DFT results

Crystal	Space group	Method	Result	observed
LiMgGaF₆	P4₂nm	HSE06 hybrid DFT	theoretical least direct gap 8.76 eV	-
AlSiCN	Pmc2₁	HSE06 hybrid DFT	theoretical least direct gap 4.36 eV	-
Ruddlesden–Popper Cs₂PbI₄	-	HSE06 hybrid DFT	theoretical least direct gap 2.30 eV; theoretical band gap with spin-orbit coupling 1.39 eV	-
RbTl₄Br₅	P3m1	r2SCAN meta-GGA	theoretical least direct gap 2.65 eV	-
NbS₄	Ibam	HSEsol	theoretical least direct gap 1.72 eV; density 3.01 g/cm³; energy above competing phases -15 meV/atom	NbS4 (amorphous): density 3.38 g/cm³ (mechanochemically prepared powder, gas pycnometry)
Sr₂RhH₅	I4mm	HSE06 hybrid DFT	theoretical least direct gap 1.30 eV	-
ZnBeGe₂N₄	P4̄2m	HSE06 hybrid DFT	theoretical least direct gap 3.57 eV	-
half-Heusler LuNiBi	-	HSE06 hybrid DFT	theoretical least direct gap 0.71 eV; density 11.42 g/cm³	-